| crystal | method | remark | result | experiment |
|---|---|---|---|---|
| R-3 ZnPdF6(01-12) on R-3c Al2O3(01-12) | r²SCAN+rVV10 | - | ideal work of separation (W_sep) 1.27 J/m^2; minimum interfacial distance 1.81 angstrom; interfacial dipole shift 2.30 eV | - |
| SiO2(110) (rutile structure) with a Pb(111) overlayer | r²SCAN+rVV10 | this method failed a lab check: a work of adhesion's change between two substrates | separation work 0.450 J/m^2; work of adhesion (lesser of the work of separation and twice the metal surface energy) 0.446 J/m^2; contact angle θ 92.4 degrees | Pb on SiO2: work of adhesion 0.218 J/m² (1198 K, liquid metal, in Ar, sessile drop) |
| monoclinic PbTi3O7(001) with a rhombohedral SmSI(0001) overlayer | r²SCAN+rVV10 | - | ideal work of separation (W_sep) 0.262 J/m^2; minimum interfacial distance 3.28 angstrom; interfacial dipole shift -0.153 eV | - |
| rhombohedral BaSnF6(10-10) with an orthorhombic antiperovskite Ba3GeO(010) overlayer | r²SCAN+rVV10 | - | ideal work of separation (W_sep) 2.03 J/m^2; minimum interfacial distance 2.51 angstrom; interfacial dipole shift -0.983 eV | - |
| R-3m NaInS2(10-11) on R-3m YOF(0001) | r²SCAN+rVV10 | - | ideal work of separation (W_sep) 0.382 J/m^2; minimum interfacial distance 2.23 angstrom; interfacial dipole shift -0.337 eV | - |
| β-PbF2(111) with a trigonal SrZn2As2(0001) overlayer | r²SCAN+rVV10 | - | ideal work of separation (W_sep) 0.885 J/m^2; minimum interfacial distance 2.09 angstrom; interfacial dipole shift 0.820 eV | - |
| cubic antiperovskite Ca3PN(100) with a monoclinic HgCdO2(100) overlayer, lattice match 3 | r²SCAN+rVV10 | - | ideal work of separation (W_sep) 1.79 J/m^2; minimum interfacial distance 1.68 angstrom; interfacial dipole shift 1.32 eV | - |
| hexagonal LiO(0001) with a trigonal MgCl2(0001) overlayer | r²SCAN+rVV10 | - | ideal work of separation (W_sep) 0.266 J/m^2; minimum interfacial distance 2.45 angstrom; interfacial dipole shift -0.0835 eV | - |
| Fm-3m Cu(100) on Fm-3m ZrO2(111), fit 3 | r²SCAN+rVV10 | this method failed a lab check: work of separation | ideal work of separation (W_sep) 0.928 J/m^2 | - |
| orthorhombic OsAs2(010) with an orthorhombic Au2O3(010) overlayer | r²SCAN+rVV10 | - | ideal work of separation (W_sep) 2.67 J/m^2; minimum interfacial distance 1.89 angstrom; interfacial dipole shift 1.05 eV | - |
| hexagonal Ti5Si3(10-10) with a hexagonal Ti(0001) overlayer | r²SCAN+rVV10 | - | ideal work of separation (W_sep) 4.31 J/m^2; minimum interfacial distance 2.52 angstrom; ΔΦ (Ti relative to Ti5Si3) 0.994 eV | - |
| P4/nmm NdOCl(001) on I-42d CuInSe2(110) | r²SCAN+rVV10 | - | ideal work of separation (W_sep) 0.324 J/m^2; minimum interfacial distance 2.80 angstrom; interfacial dipole shift -0.134 eV | - |